With r²SCAN, we obtain for AgPdRhO<sub>4</sub> [No. 74] (at 600 kelvin) a grain-interior phonon thermal conductivity parallel to a at 100 nm grain size of 3.0 W/m·K, a lattice thermal conductivity along the b axis within a single 100 nm grain of 2.7 W/m·K and a lattice contribution to the thermal conductivity along c within one grain of size 100 nm of 2.9 W/m·K.
With r²SCAN+U, we obtain for cobalt orthogermanate (Co<sub>2</sub>GeO<sub>4</sub>) [No. 166] (at 300 kelvin) a grain-interior phonon thermal conductivity parallel to a at 100 nm grain size of 11 W/m·K, a lattice thermal conductivity along the b axis within a single 100 nm grain of 11 W/m·K and a lattice contribution to the thermal conductivity along c within one grain of size 100 nm of 12 W/m·K.
With r²SCAN, we obtain for InIrO<sub>4</sub> [No. 14] (at 600 kelvin) a grain-interior phonon thermal conductivity parallel to a at 100 nm grain size of 4.9 W/m·K, a lattice thermal conductivity along the b axis within a single 100 nm grain of 5.0 W/m·K and a lattice contribution to the thermal conductivity along c within one grain of size 100 nm of 5.8 W/m·K.
Calculations on BaY<sub>2</sub>Te<sub>4</sub> [No. 63] (at 600 kelvin) with r²SCAN+rVV10 yield a grain-interior phonon thermal conductivity parallel to a at 100 nm grain size of 0.81 W/m·K, a lattice thermal conductivity along the b axis within a single 100 nm grain of 0.51 W/m·K and a lattice contribution to the thermal conductivity along c within one grain of size 100 nm of 0.46 W/m·K.
Calculations on Au3SnP7 [P21/m] (at 300 K) with r²SCAN yield a grain-interior phonon thermal conductivity parallel to a at 100 nm grain size of 1.0 W/m·K, a lattice thermal conductivity along the b axis within a single 100 nm grain of 1.0 W/m·K and a lattice contribution to the thermal conductivity along c within one grain of size 100 nm of 1.0 W/m·K.
Calculations on W<sub>6</sub>PCl<sub>17</sub> [No. 5] (at 300 kelvin) with r²SCAN+U+rVV10 yield a grain-interior phonon thermal conductivity parallel to a at 100 nm grain size of 0.56 W/m·K, a lattice thermal conductivity along the b axis within a single 100 nm grain of 0.38 W/m·K and a lattice contribution to the thermal conductivity along c within one grain of size 100 nm of 0.84 W/m·K.
Calculations on CuZnCoF6 [C2/c] (at 300 K) with r²SCAN+U yield a grain-interior phonon thermal conductivity parallel to a at 100 nm grain size of 3.5 W/m·K, a lattice thermal conductivity along the b axis within a single 100 nm grain of 2.6 W/m·K and a lattice contribution to the thermal conductivity along c within one grain of size 100 nm of 2.3 W/m·K.
Calculations on BaCa<sub>2</sub>SbP [No. 99] (at 600 kelvin) with r²SCAN+rVV10 yield a grain-interior phonon thermal conductivity parallel to a at 100 nm grain size of 1.2 W/m·K, a lattice thermal conductivity along the b axis within a single 100 nm grain of 1.2 W/m·K and a lattice contribution to the thermal conductivity along c within one grain of size 100 nm of 0.47 W/m·K.
With r²SCAN, we obtain for La<sub>2</sub>YScS<sub>6</sub> [No. 14] (at 600 kelvin) a grain-interior phonon thermal conductivity parallel to a at 100 nm grain size of 0.77 W/m·K, a lattice thermal conductivity along the b axis within a single 100 nm grain of 0.91 W/m·K and a lattice contribution to the thermal conductivity along c within one grain of size 100 nm of 0.82 W/m·K.
Calculations on SrVTeO₆ [P-31c, trigonal] (for T = 300 K) with r²SCAN yield a grain-interior phonon thermal conductivity parallel to a at 100 nm grain size of 3.2 W/m·K, a lattice thermal conductivity along the b axis within a single 100 nm grain of 3.2 W/m·K and a lattice contribution to the thermal conductivity along c within one grain of size 100 nm of 1.8 W/m·K.
With r²SCAN, we obtain for arsenopyrite-type RhP2 [P21/c] (at 300 K) a grain-interior phonon thermal conductivity parallel to a at 100 nm grain size of 16 W/m·K, a lattice thermal conductivity along the b axis within a single 100 nm grain of 20 W/m·K and a lattice contribution to the thermal conductivity along c within one grain of size 100 nm of 19 W/m·K.
Calculations on ordered BaSe<sub>0.75</sub>S<sub>0.25</sub> [No. 166] (at 300 kelvin) with r²SCAN+rVV10 yield a grain-interior phonon thermal conductivity parallel to a at 100 nm grain size of 3.9 W/m·K, a lattice thermal conductivity along the b axis within a single 100 nm grain of 3.9 W/m·K and a lattice contribution to the thermal conductivity along c within one grain of size 100 nm of 3.5 W/m·K.